First-principles data

compound & space group & method & mean polar LO phonon energy [meV] \\
\hline
As₂SeS₂ & P2₁/c & r²SCAN+rVV10 and r²SCAN & 26 \\
Ba2InSbO6 & Fm-3m & r²SCAN & 56 \\
AgInGeS₄ & I-4 & r²SCAN & 32 \\
CuInGeS₄ & I-4 & r²SCAN & 32 \\
LaAgTiO₄ & P4/nmm & r²SCAN & 55 \\
Ba₂Sr₂As₂O & I4/mmm & r²SCAN+rVV10 and r²SCAN & 24 \\
La₄As₂O₄S₅ & P1 & r²SCAN & 39 \\
RuSeS & P2₁3 & r²SCAN & 41 \\